Calculated properties

crystal, symmetry, functional, result
ordered Al₀.₇₅In₀.₂₅, I4/mmm, DFT (PBEsol), "density of states within about 0.4 eV of the Fermi level 0.424 states/eV per atom; highest zone-centre vibration of the computed cell 240.1 cm⁻¹; Drude plasma energy (mean over directions) 12.23 eV; Drude plasma energy (in the basal plane) 12.08 eV; Drude plasma energy (along c) 12.53 eV; resistivity times mean free path, ρλ (mean over directions) 5.257 10⁻¹⁶ Ω m²"
In₅Ag₄Au₃, Cm, DFT (PBE), density of states within about 0.4 eV of the Fermi level 0.291 states/eV per atom